Computed values

Pb$_{2}$ZrTiO$_{6}$ in Pmm2, +1.2% equibiaxial strain in (010)
functional: PBE
longest distance from Ti to its first shell of neighbours: 2.082 Å
strain normal to the (010) plane: -0.814 %

TiVGe$_{2}$ in Pmm2
functional: PBE
longest distance from Ti to its first shell of neighbours: 2.946 Å

TiPtSi in Pnma, -2.4% biaxial strain in the (100) plane
functional: r2SCAN
longest distance from Ti to its first shell of neighbours: 3.438 Å
strain normal to the (100) plane: 2.329 %

TiTaCo$_{2}$Si$_{2}$ in Pmn2$_{1}$
functional: PBEsol
longest distance from Ti to its first shell of neighbours: 2.874 Å

Ti3Co2Ni2Si5 in Pmm2, +1% biaxial strain in the (001) plane
functional: PBE
longest distance from Ti to its first shell of neighbours: 3.009 Å
strain normal to the (001) plane: -0.938 %

W$_{2}$TiVO$_{8}$ in Pmmm
functional: PBE
remark: doubtful
longest distance from Ti to its first shell of neighbours: 2.002 Å

TiMo2NiGe8 in Pm, -1% biaxial strain in the (010) plane
functional: PBE
longest distance from Ti to its first shell of neighbours: 2.740 Å
strain normal to the (010) plane: 0.744 %

TiMoS$_{4}$ in P2/m, +1% equibiaxial strain in (001)
functional: PBE+D3(BJ)
longest distance from Ti to its first shell of neighbours: 2.414 Å
strain normal to the (001) plane: -0.436 %